In experiments on La2Zr2O7 (Fd-3m), the density is 5940 kg/m³.
Task: estimate the r²SCAN result for La2Zr2O7 (space group Fd-3m).
Answer: density 6.01 g/cm³, energy above competing phases -56 meV/atom and cohesive energy 7.35 eV/atom

Task: estimate the HSE06 result for BaGe7N10 (space group Pc).
Answer: calculated least direct gap 3.92 eV

Task: estimate the RPBE result for the (010) surface of TlCuHfS3 (space group Cmcm).
Answer: adsorption energy of CO by RPBE -0.05 eV

Task: estimate the r²SCAN result for the (110) face of O3TiTl2 (space group Pnma) (remark: perhaps lowered by a distortion).
Answer: surface energy 0.23 J/m²

Q: What does r²SCAN give for the (01-12) face of Ba3O9SrTa2 (space group P-3m1) (remark: may be polar)?
A: The surface energy is 1.17 J/m².

Q: What does G0W0@r²SCAN (with r²SCAN's spin-orbit coupling added) give for B2MgO6Pb2 (space group C2/c)?
A: The calculated least direct gap by G0W0 with spin-orbit coupling is 4.37 eV and the calculated excess of the least direct gap over the band gap by G0W0 with spin-orbit coupling is 0.00 eV.

Task: estimate the r²SCAN+rVV10 result for CaCu4P2 (space group P42/mnm).
Answer: density 6.03 g/cm³, energy above competing phases -24 meV/atom, cohesive energy 4.21 eV/atom and states at Fermi level 0.17 per eV per atom

Q: What does r²SCAN give for Gd3Mo6O24Sc (space group P1)?
A: The formation energy is -2.67 eV per atom.

Task: estimate the r²SCAN result for Hf14O32WZr (space group P1).
Answer: shear modulus 103 GPa and Young's modulus 266 GPa

Q: What does r²SCAN give for In4Li5 (space group P-3m1)?
A: The density is 4.72 g/cm³, the energy above competing phases is -4 meV/atom, the cohesive energy is 2.32 eV/atom and the states at Fermi level is 0.15 per eV per atom.

Q: What does r²SCAN give for the (21-31) face of La6MoO12 (space group R-3)?
A: The ionization energy is 5.46 eV.

Q: What does r²SCAN+rVV10 give for AgGa2LiS4 (space group I-4)?
A: The volume is 20.5 Å³ per atom.